Computed values

crystal, case, theory, remark, result
isolated Be⁰–Rb⁰ atom pair, "head-on approach along the lowest potential curve found, at the stated c.m. energy", scalar-relativistic ωB97M-V, not checked against measurements, minimum interatomic separation R_min in a collision at 1 eV 2.454 Å; minimum interatomic separation R_min in a collision at 3 eV 1.965 Å; minimum interatomic separation R_min in a collision at 10 eV 1.436 Å; minimum interatomic separation R_min in a collision at 30 eV 1.103 Å; minimum interatomic separation R_min in a collision at 100 eV 0.787 Å; minimum interatomic separation R_min in a collision at 300 eV 0.539 Å
isolated Br⁰–Os⁰ atom pair, "head-on approach along the lowest potential curve found, at the stated c.m. energy", scalar-relativistic CCSD(T), not checked against measurements, minimum interatomic separation R_min in a collision at 300 eV 0.928 Å; minimum interatomic separation R_min in a collision at 1000 eV 0.685 Å; minimum interatomic separation R_min in a collision at 3000 eV 0.507 Å
isolated Ag⁰–Tl⁰ atom pair, "head-on approach along the lowest potential curve found, at the stated c.m. energy", scalar-relativistic PBE0, not checked against measurements, minimum interatomic separation R_min in a collision at 300 eV 1.015 Å; minimum interatomic separation R_min in a collision at 1000 eV 0.759 Å; minimum interatomic separation R_min in a collision at 3000 eV 0.558 Å
isolated Cs⁰–La⁰ atom pair, "head-on approach along the lowest potential curve found, at the stated c.m. energy", scalar-relativistic CCSD(T), "not checked against measurements; less sure, as one determinant describes the pair poorly", minimum interatomic separation R_min in a collision at 1 eV 2.664 Å
isolated Rh⁰–Re⁰ atom pair, "head-on approach along the lowest potential curve found, at the stated c.m. energy", scalar-relativistic r2SCAN, "not checked against measurements; lacks spin-orbit coupling, which matters here", minimum interatomic separation R_min in a collision at 1 eV 1.757 Å; minimum interatomic separation R_min in a collision at 3 eV 1.690 Å; minimum interatomic separation R_min in a collision at 10 eV 1.556 Å; minimum interatomic separation R_min in a collision at 30 eV 1.387 Å; minimum interatomic separation R_min in a collision at 100 eV 1.166 Å
isolated Se⁰–Ta⁰ atom pair, "head-on approach along the lowest potential curve found, at the stated c.m. energy", scalar-relativistic ωB97M-V, "not checked against measurements; lacks spin-orbit coupling, which matters here", minimum interatomic separation R_min in a collision at 1 eV 1.778 Å; minimum interatomic separation R_min in a collision at 3 eV 1.724 Å; minimum interatomic separation R_min in a collision at 10 eV 1.600 Å; minimum interatomic separation R_min in a collision at 30 eV 1.414 Å; minimum interatomic separation R_min in a collision at 100 eV 1.149 Å; minimum interatomic separation R_min in a collision at 300 eV 0.905 Å
isolated Ti⁰–Os⁰ atom pair, "head-on approach along the lowest potential curve found, at the stated c.m. energy", scalar-relativistic MP2, not checked against measurements, minimum interatomic separation R_min in a collision at 300 eV 0.838 Å; minimum interatomic separation R_min in a collision at 1000 eV 0.628 Å; minimum interatomic separation R_min in a collision at 3000 eV 0.4495 Å
isolated Cl⁰–Te⁰ atom pair, "head-on approach along the lowest potential curve found, at the stated c.m. energy", scalar-relativistic Hartree-Fock, not checked against measurements, minimum interatomic separation R_min in a collision at 1 eV 1.929 Å; minimum interatomic separation R_min in a collision at 3 eV 1.830 Å; minimum interatomic separation R_min in a collision at 10 eV 1.645 Å; minimum interatomic separation R_min in a collision at 30 eV 1.420 Å; minimum interatomic separation R_min in a collision at 100 eV 1.123 Å; minimum interatomic separation R_min in a collision at 300 eV 0.840 Å
isolated Ar⁰–Zr⁰ atom pair, "head-on approach along the lowest potential curve found, at the stated c.m. energy", scalar-relativistic CCSD(T), not checked against measurements, minimum interatomic separation R_min in a collision at 1000 eV 0.550 Å; minimum interatomic separation R_min in a collision at 3000 eV 0.3765 Å
isolated Al⁰–As⁰ atom pair, "head-on approach along the lowest potential curve found, at the stated c.m. energy", scalar-relativistic CCSD(T), not checked against measurements, minimum interatomic separation R_min in a collision at 1 eV 1.761 Å; minimum interatomic separation R_min in a collision at 3 eV 1.657 Å; minimum interatomic separation R_min in a collision at 10 eV 1.459 Å; minimum interatomic separation R_min in a collision at 30 eV 1.206 Å; minimum interatomic separation R_min in a collision at 100 eV 0.913 Å; minimum interatomic separation R_min in a collision at 300 eV 0.693 Å
isolated Al⁰–Mo⁰ atom pair, "head-on approach along the lowest potential curve found, at the stated c.m. energy", scalar-relativistic PBE0, not checked against measurements, minimum interatomic separation R_min in a collision at 1 eV 1.946 Å; minimum interatomic separation R_min in a collision at 3 eV 1.780 Å; minimum interatomic separation R_min in a collision at 10 eV 1.532 Å; minimum interatomic separation R_min in a collision at 30 eV 1.283 Å; minimum interatomic separation R_min in a collision at 100 eV 1.006 Å; minimum interatomic separation R_min in a collision at 300 eV 0.744 Å
isolated K⁰–Bi⁰ atom pair, "head-on approach along the lowest potential curve found, at the stated c.m. energy", scalar-relativistic Hartree-Fock, "not checked against measurements; lacks spin-orbit coupling, which matters here", minimum interatomic separation R_min in a collision at 1 eV 2.696 Å; minimum interatomic separation R_min in a collision at 3 eV 2.353 Å; minimum interatomic separation R_min in a collision at 10 eV 1.906 Å; minimum interatomic separation R_min in a collision at 30 eV 1.549 Å; minimum interatomic separation R_min in a collision at 100 eV 1.198 Å
isolated Zn⁰–Tl⁰ atom pair, "head-on approach along the lowest potential curve found, at the stated c.m. energy", scalar-relativistic MP2, "not checked against measurements; lacks spin-orbit coupling, which matters here", minimum interatomic separation R_min in a collision at 1 eV 2.190 Å; minimum interatomic separation R_min in a collision at 3 eV 1.964 Å; minimum interatomic separation R_min in a collision at 10 eV 1.686 Å; minimum interatomic separation R_min in a collision at 30 eV 1.430 Å; minimum interatomic separation R_min in a collision at 100 eV 1.157 Å
isolated S⁰–Ti⁰ atom pair, "head-on approach along the lowest potential curve found, at the stated c.m. energy", scalar-relativistic r2SCAN, not checked against measurements; r2SCAN's free Ti atom has a configuration that isn't the lowest in CCSD(T), minimum interatomic separation R_min in a collision at 1 eV 1.572 Å; minimum interatomic separation R_min in a collision at 3 eV 1.519 Å; minimum interatomic separation R_min in a collision at 10 eV 1.390 Å; minimum interatomic separation R_min in a collision at 30 eV 1.185 Å; minimum interatomic separation R_min in a collision at 100 eV 0.925 Å
isolated Ni⁰–Tl⁰ atom pair, "head-on approach along the lowest potential curve found, at the stated c.m. energy", scalar-relativistic r2SCAN, not checked against measurements, minimum interatomic separation R_min in a collision at 300 eV 0.896 Å; minimum interatomic separation R_min in a collision at 1000 eV 0.664 Å; minimum interatomic separation R_min in a collision at 3000 eV 0.4883 Å
an isolated pair of neutral K and Ga atoms, "lowest electronic state found, head-on collision, by centre-of-mass energy", scalar-relativistic MP2, not checked against measurements, minimum interatomic separation R_min in a collision at 1000 eV 0.519 Å; minimum interatomic separation R_min in a collision at 3000 eV 0.347 Å
an isolated pair of neutral B and Y atoms, "lowest electronic state found, head-on collision, by centre-of-mass energy", scalar-relativistic MP2, not checked against measurements, minimum interatomic separation R_min in a collision at 1 eV 1.609 Å; minimum interatomic separation R_min in a collision at 3 eV 1.487 Å; minimum interatomic separation R_min in a collision at 10 eV 1.269 Å; minimum interatomic separation R_min in a collision at 30 eV 1.046 Å; minimum interatomic separation R_min in a collision at 100 eV 0.803 Å; minimum interatomic separation R_min in a collision at 300 eV 0.576 Å
isolated Ar⁰–Sn⁰ atom pair, "head-on approach along the lowest potential curve found, at the stated c.m. energy", scalar-relativistic Hartree-Fock, not checked against measurements, minimum interatomic separation R_min in a collision at 1 eV 2.452 Å; minimum interatomic separation R_min in a collision at 3 eV 2.108 Å; minimum interatomic separation R_min in a collision at 10 eV 1.757 Å; minimum interatomic separation R_min in a collision at 30 eV 1.453 Å; minimum interatomic separation R_min in a collision at 100 eV 1.118 Å; minimum interatomic separation R_min in a collision at 300 eV 0.836 Å
isolated Ca⁰–Fe⁰ atom pair, "head-on approach along the lowest potential curve found, at the stated c.m. energy", scalar-relativistic Hartree-Fock, not checked against measurements, minimum interatomic separation R_min in a collision at 3 eV 2.175 Å; minimum interatomic separation R_min in a collision at 10 eV 1.595 Å; minimum interatomic separation R_min in a collision at 30 eV 1.222 Å; minimum interatomic separation R_min in a collision at 100 eV 0.914 Å; minimum interatomic separation R_min in a collision at 300 eV 0.696 Å; minimum interatomic separation R_min in a collision at 1000 eV 0.4995 Å
isolated Sn⁰–Ba⁰ atom pair, "head-on approach along the lowest potential curve found, at the stated c.m. energy", scalar-relativistic MP2, not checked against measurements, minimum interatomic separation R_min in a collision at 1000 eV 0.744 Å; minimum interatomic separation R_min in a collision at 3000 eV 0.535 Å
isolated Mo⁰–I⁰ atom pair, "head-on approach along the lowest potential curve found, at the stated c.m. energy", scalar-relativistic LDA, not checked against measurements, minimum interatomic separation R_min in a collision at 1 eV 1.983 Å; minimum interatomic separation R_min in a collision at 3 eV 1.909 Å; minimum interatomic separation R_min in a collision at 10 eV 1.748 Å; minimum interatomic separation R_min in a collision at 30 eV 1.526 Å; minimum interatomic separation R_min in a collision at 100 eV 1.238 Å; minimum interatomic separation R_min in a collision at 300 eV 0.967 Å
an isolated pair of neutral Mn and Ni atoms, "lowest electronic state found, head-on collision, by centre-of-mass energy", scalar-relativistic PBE0, not checked against measurements, minimum interatomic separation R_min in a collision at 1 eV 1.709 Å; minimum interatomic separation R_min in a collision at 3 eV 1.580 Å; minimum interatomic separation R_min in a collision at 10 eV 1.380 Å; minimum interatomic separation R_min in a collision at 30 eV 1.158 Å; minimum interatomic separation R_min in a collision at 100 eV 0.919 Å; minimum interatomic separation R_min in a collision at 300 eV 0.711 Å
an isolated pair of neutral Cl and V atoms, "lowest electronic state found, head-on collision, by centre-of-mass energy", scalar-relativistic LDA, not checked against measurements, minimum interatomic separation R_min in a collision at 1000 eV 0.467 Å; minimum interatomic separation R_min in a collision at 3000 eV 0.3074 Å
isolated Si⁰–Ru⁰ atom pair, "head-on approach along the lowest potential curve found, at the stated c.m. energy", scalar-relativistic ωB97M-V, not checked against measurements, minimum interatomic separation R_min in a collision at 1 eV 1.612 Å; minimum interatomic separation R_min in a collision at 3 eV 1.550 Å; minimum interatomic separation R_min in a collision at 10 eV 1.413 Å; minimum interatomic separation R_min in a collision at 30 eV 1.229 Å; minimum interatomic separation R_min in a collision at 100 eV 0.994 Å; minimum interatomic separation R_min in a collision at 300 eV 0.762 Å